According to DFT (r2SCAN), the Fe–Si complex (Fe(Ga)–Si(Ga)) in GaN (charge 0, C1 symmetry, local vibrational mode: the 6th highest of 8, in a phonon gap) has an angle between the c axis and the displacement of the defect Si atom of 71 deg.
At the DFT (r2SCAN) level, the In–Na complex (In(Zn)–Na(Zn)) in ZnO (charge 0, Cs symmetry, local vibrational mode: the only one, in a phonon gap) shows an angle between the c axis and the displacement of the defect Na atom of 74 deg.